DFT results

When orthorhombic NaTaO3 [Pnma] (at 6 GPa) is calculated with HSE06@PBE, the computed smallest valence-to-conduction band gap at the same k-point is 4.762 eV. Measurements on NaTaO3 (perovskite, Pnma) at ambient pressure find a band gap of 4.0 eV (powder, solid-state synthesis at 850 °C).

We ran LDA on hexagonal MoPtTe4 [P-6m2] (-2% biaxial strain in the (0001) plane) and found that its computed band gap is 0.00 eV.